Simulation summary

We ran DFT (LDA) on SrAuAs [P6$_{3}$/mmc] ((10$\bar{1}$0) plane strained biaxially by +3%, remaining dimensions unchanged) and found that its calculated energy gap is 0.0 eV.
We ran PBE+D3(BJ) on K2Be2AsSb [P-6m2] and found that its reciprocal of the direction-averaged inverse hole effective mass is 0.314 mₑ.
When Li3AsO4 [Pmn21] (+1.2% uniaxial strain along [001]) is calculated with DFT-PBEsol, the reciprocal of the direction-averaged inverse hole effective mass is 2.865 mₑ, the strain energy E$_{s}$ is 0.456 meV per atom and the uniaxial stress (tension positive) is 1.236 GPa.
When ZrTiSn2 [Pmn21] (-1.5% biaxial strain in the (010) plane) is calculated with DFT-PBEsol, the strain energy E$_{s}$ is 3.422 meV per atom and the mean in-plane stress σ$_{∥}$ (positive = tensile) is -1.735 GPa.
We ran DFT (LDA) on V$_{6}$CoNi [Pm$\bar{3}$] and found that its D(E) averaged from about 0.2 eV below to about 0.2 eV above E$_{F}$ is 1.048 states/eV per atom.
When Hf$_{3}$NbO$_{8}$ [I$\bar{4}$2m] is calculated with DFT-PBE, the cell volume per atom is 11 Å^3/atom.
When breithauptite (nickel antimonide) [P6$_{3}$/mmc] ((0001) biaxial strain, ε = -1%) is calculated with PBEsol+SOC, the D(E) averaged from about 0.2 eV below to about 0.2 eV above E$_{F}$ is 0.473 states/eV per atom and the Fermi velocity averaged over the Fermi surface is 6.249 10⁵ m/s.
When LaNdO$_{3}$ [P3m1] is calculated with DFT (LDA), the cell volume per atom is 15 Å^3/atom.
When ordered ZnTe$_{0.5}$Se$_{0.5}$ [P3m1] is calculated with DFT-r2SCAN, the cell volume per atom is 26 Å^3/atom.
When NaAg4As2 [R-3m] is calculated with SevenNet-0 (machine-learned potential), the lowest q = 0 optical phonon frequency ν$_{opt}$ (minus sign if imaginary) is 43.15 cm⁻¹.
We ran DFT-PBE on EuAg5 [P6/mmm] (-0.5% biaxial strain in the (0001) plane) and found that its ε$_{⊥}$ (normal to the (0001) plane) is 0.420 %.
We ran SevenNet-0 (machine-learned potential) on Sr$_{2}$MoO$_{4}$ [I4/mmm] (at p = 6 GPa) and found that its cell volume per atom is 14 Å^3/atom.